{"formula": "restructured clean monoclinic ZrO2(001) slab", "case": "recoil ejection of Zr from the surface, kick along the outward normal to the Zr atom, which has 5 Zr-O bonds to the surface and lies 0.92 Å below the highest atom, 1.07 nm² cell at 0 K", "xc": "DFT-r2SCAN", "mean Zr-O bond length between it and the substrate before the kick [Å]": 2.07, "Bader partial charge on the recoil zirconium atom before it is kicked [e]": 2.58, "avg. Bader charge (bonded O neighbors, pre-kick) [e]": -1.30}